Calculations on a C–C defect pair (CN–CB) in cubic BN (charge state +1, total spin 1/2, point group approx. Cs) with DFT-HSE06 yield a total spin population on the B atoms of 0.15 electrons, a total spin population on the C atoms of 0.31 electrons and a total spin population on the N atoms of 0.54 electrons.